Simulation summary

Formula  Symmetry  Functional  Plasma frequency [eV]  Root-mean-square Fermi velocity [×10⁵ m/s]  Product of resistivity and mean free path [×10⁻¹⁶ Ω m²]  Minimum plasma frequency [eV]  Plasma frequency along the direction where it is highest [eV]  ρλ along the most favorable axis [×10⁻¹⁶ Ω m²]
AlAuAgPd  P4mm, No. 99  r²SCAN  7.21  10.6  10.4  7.08  7.47  10.2
Y3Ba2S6  C2/m, No. 12  r2SCAN+rVV10  2.56  5.25  40.1  2.35  2.80  34.2
Ni6Hf3P5  Pmmn, No. 59  r²SCAN  2.76  3.14  21.8  2.22  3.54  13.9
Zn2Sr2BaGe2  R-3m, No. 166  r2SCAN+rVV10  1.72  3.59  61.5  1.52  1.82  54.8